Computed values

[optB86b-vdW] L12 Mn₃Ge (Pm-3m, no. 221), -2% biaxial strain parallel to (001): volume per atom = 12 Å3/atom
[BEEF-vdW] CaSn₃Se₄ (Pm-3m, no. 221) (remark: doubtful): mixing energy relative to SnSe and CaSe in the Fm-3m structure = 8.967 meV/atom